Na2MgPaS4 (P2/m) / r²SCAN / energy above hull: 36 meV/atom / cohesive energy: 4.46 eV/atom / density: 4.12 g/cm³ / formation energy with spin-orbit coupling: -1.706 eV/atom